DFT (PBEsol) gives a (001)-oriented Ag<sub>3</sub>In surface (Pmmn, orthorhombic) (thickness t = 5.1 Å) a surface energy per unit area of 0.8 J/m2. DFT (PBEsol) gives a (110)-oriented ordered PbSe<sub>0.75</sub>Te<sub>0.25</sub> surface (P4/mmm, tetragonal) (thickness t = 12.4 Å) a surface energy per unit area of 0.2 J/m2. r²SCAN+SOC predicts that a (0001)-oriented Ag<sub>6</sub>Al surface (R-3, rhombohedral) (thickness t = 9.3 Å) (remark: doubtful: it includes the strain energy of another functional's geometry) has a surface energy per unit area of 0.9 J/m2. DFT (PBEsol) predicts that the (010) surface of Tl2HfSe3 (P21/m) (7.9 Å film) has a surface energy per unit area of 0.3 J/m2.